At the r2SCAN+rVV10 shifted to the HSE06 gap level, CsTlTe2 (I4/mcm, No. 140) shows a calculated excess of the optical onset over the energy gap of 0.93 eV, an energy at which direct absorption first reaches 10 per micrometre of 2.06 eV, a direct absorption coefficient at 589 nm of 15 per μm and a limiting efficiency of a 0.5-micrometre-thick solar cell based on the direct absorption spectrum of 10.8 %.
At the DFT (r2SCAN) level, KAm2NbO6 (C2/m, No. 12) shows a largest local spin moment inside an integration sphere of 5.43 μB.